DFT results

* monoclinic WMoO6 (Pm, No. 6), vanadium dopant on a tungsten site, substituted fraction x = 1/4: optB88-vdW (remark: doubtful) net spin moment of the cell 0.333 μB, largest spin moment on one atom 0.034 μB
* tetragonal Si2GeC (P-4m2, No. 115): LDA computed band gap 0.00 eV
* TlSe-type TlInS2 (I4/mcm), (100) surface, 3.9 Å film: GGA-PBEsol electron affinity 4.15 eV
* orthorhombic ZrNiSi2(100) (Pmn21, No. 31), film thickness 7.7 Å: LDA work function 4.29 eV
* CdO, (110)-cut slab, ≈9 Å thick, Cd → Mg substitution at the outermost Cd sites: WC electron affinity 4.24 eV
* wurtzite CdSe (P63mc), (10-10) surface, 15.2 Å film: HSE06@PBE computed smallest direct gap 1.706 eV; vs expt.: bulk CdSe (hexagonal, P63mc): band gap 1.74 eV
* rhombohedral LaScH4(11-20) (R-3m, No. 166), film thickness 7.3 Å: GGA-PBE work function 1.87 eV
* Ru (Fm-3m), (001) surface, 3.8 Å film: GGA-PBE (remark: doubtful: it includes the strain energy of another functional's geometry) surface energy 2.98 J/m2
* W2SSe2Te (P3m1), P substituting for Se (site 2 of 2), 5.56% P: r2SCAN0 net spin moment of the cell 1 μB, largest spin moment on one atom 0.111 μB
* orthorhombic Ga2AlNAs2 (Imm2, No. 44), Ge_{As} (next to 4 Ga), substituted fraction x = 1/10: GGA-PBE computed gap between filled and empty levels 0.000 eV
* tetragonal BaSr3F4I4 (I4mm, No. 107): GGA-PBE computed band gap 4.28 eV
* Co3InSnS2 (R-3m), neutral S-on-Sn antisite, 28-atom cell: GGA-PBE (remark: doubtful: the moment doesn't fit the electron count, so bands are partly filled on this k-mesh) net spin moment of the cell 1.83 μB, largest spin moment on one atom 0.237 μB
* monoclinic GeSi3O8 (C2/m, No. 12): r²SCAN lattice constant a 8.466 Å, lattice constant b 5.454 Å, lattice constant c 4.244 Å, density 4.828 g/cm³, mean distance to the nearest neighbour 1.774 Å, mean distance from Ge to its 6 nearest neighbours 1.868 Å
* trigonal Si6GeC5 (P31m, No. 157), Si_{C}^0 (site 2 of 2), 36-atom supercell, referenced to the pure elements: PET-OMat-S+D3(BJ) (machine-learned potential) defect formation energy 1.87 eV
* trigonal Mo2Se3Te (P3m1, No. 156), Mo_{Se}^0 (site 1 of 3), calculated in a cell of 24 atoms: r2SCAN+rVV10 net spin moment of the cell 2 μB, largest spin moment on one atom 1.924 μB
* monoclinic PdNiSi2(010) (P21/m, No. 11), film thickness 6.8 Å: GGA-PBE (remark: doubtful) density of states within about 0.2 eV of the Fermi level 0.435 states/eV per atom
* trigonal K2NaCl3 (P-3m1, No. 164), Cs_{K}, substituted fraction x = 1/8: SevenNet-l3i5+D3(BJ) (machine-learned potential) substitution energy 0.31 eV
* tetragonal Sc3In2N5 (I4/mmm, No. 139): LDA (remark: doubtful: it includes the strain energy of another functional's geometry) energy of formation -1.39 eV/atom
* tetragonal FeCoNi(100) (I4mm, No. 107), film thickness 4.9 Å: revPBE (remark: doubtful: it includes the strain energy of another functional's geometry) surface energy 2.55 J/m2
* famatinite-type Cu3AsSe4: GGA-PBEsol lattice constant a 5.536 Å, lattice constant c 10.99 Å; vs expt.: a = 5.57, c = 10.957 Å (298 K)
* tetragonal GeSc2Te2S2 (I-4m2, No. 119): LDA (remark: doubtful: the cell and its end members may not have kept one structure) energy of mixing from GeSc2Te4 and GeSc2S4 in the I-4m2 structure 124.3 meV/atom
* monoclinic InGaAl4N6 (Cm, No. 8), Ga_{i}^0, 24-atom supercell, referenced to the pure elements: r2SCAN+D3(BJ) (remark: doubtful: it includes the strain energy of another functional's geometry) defect formation energy 8.32 eV
* monoclinic SnSi5Ge6 (C2, No. 5), Sb_{Sn}, substituted fraction x = 1/4: GGA-PBEsol substitution energy 0.59 eV
* M'-YTaO4 (P2/c), neutral H interstitial, 24-atom cell: GGA-PBEsol largest shift of a host atom 0.189 Å